Simulation summary

With r²SCAN+rVV10, we obtain for orthorhombic Ba<sub>2</sub>AuZrTe<sub>5</sub> (Cmc2<sub>1</sub>, orthorhombic) a V<sub>zz</sub> at the Au nucleus of -3.02 ×10²¹ V/m², a quadrupole asymmetry parameter for gold of 0.07, an absolute value of eQV_zz/h at the gold nucleus of 40.0 MHz and a highest zero-field quadrupole resonance frequency of the Au nuclei of 20.0 MHz.
With r²SCAN + spin-orbit coupling, we obtain for tetragonal CaMnCoSi<sub>2</sub> (I-4m2, tetragonal) a m<sub>orb</sub>(Mn) for M ∥ c of 0.017 μ_B, a m<sub>orb</sub>(Co) for M ∥ c of 0.035 μ_B, an orbital moment per Mn atom (M ∥ a) of 0.019 μ_B and an orbital moment per Co atom (M ∥ a) of 0.022 μ_B.
Calculations on monoclinic KHgSnBr<sub>5</sub> (C2/c, monoclinic) with r²SCAN+rVV10 yield an absolute value of eQV_zz/h at the mercury nucleus of 91.9 MHz and a highest zero-field quadrupole resonance frequency of the Hg nuclei of 47.5 MHz.
With r2SCAN, we obtain for the GaSb(100)/Zn interface an interfacial energy of 0.51 J/m2.
With r²SCAN + spin-orbit coupling, we obtain for tetragonal K<sub>2</sub>MgCrF<sub>6</sub> (I4/mmm, tetragonal) an orbital moment per Cr atom (M ∥ a) of -0.010 μ_B.
Calculations on substitutional oxygen on the fluorine site in orthorhombic La<sub>2</sub>NBr<sub>2</sub>F (Ibam, orthorhombic) (Δμ at the growth limit of lowest defect ΔH<sub>f</sub>) with r²SCAN with HSE06 band edges (remark: further charges may be stable) yield a formation energy with the Fermi level at midgap of 0.60 eV.
Calculations on MgIrB4 (Pbam) with r2SCAN yield a V<sub>zz</sub> at the Ir nucleus of 8.46 ×10²¹ V/m² and a quadrupole asymmetry parameter for iridium of 0.35.
With r2SCAN, we obtain for tetragonal Zr<sub>2</sub>OsPtBi<sub>2</sub> (I-42d, tetragonal) a V<sub>zz</sub> at the Os nucleus of 0.95 ×10²¹ V/m² and a quadrupole asymmetry parameter for osmium of 0.00.